{"compound": "gaseous Fe(PF3)4", "method": "ωB97M-V//PBE0-D3(BJ)", "ΔE(BS singlet − triplet) [kJ mol⁻¹]": 41.0}
{"compound": "gaseous NiCl2(NH3)", "method": "r²SCAN-D4//PBE0-D3(BJ)", "ΔE(BS singlet − triplet) [kJ mol⁻¹]": 43.4}
{"compound": "gaseous Ni(OAc)2", "method": "r²SCAN-D4//PBE0-D3(BJ)", "remark": "a ground state's spin is unsure", "ΔE(BS singlet − triplet) [kJ mol⁻¹]": -6.3}
{"compound": "gaseous NiCp2", "method": "ωB97M(2)//PBE0-D3(BJ)", "energy of the broken-symmetry singlet relative to the triplet [kJ/mol]": 24.6}
{"compound": "gaseous Ni(MeCp)2", "method": "ωB97M(2)//PBE0-D3(BJ)", "ΔE(BS singlet − triplet) [kJ mol⁻¹]": 23.8}
{"compound": "gaseous PtCl4", "method": "ωB97M-V//PBE0-D3(BJ)", "ΔE(BS singlet − triplet) [kJ mol⁻¹]": 10.9}
{"compound": "gaseous WCl4", "method": "PBE0-D3(BJ)", "ΔE(BS singlet − triplet) [kJ mol⁻¹]": 31.6}
{"compound": "gaseous IrBr", "method": "ωB97M-V//PBE0-D3(BJ)", "remark": "spin-orbit coupling is treated only roughly", "ΔE(BS singlet − triplet) [kJ mol⁻¹]": 34.6}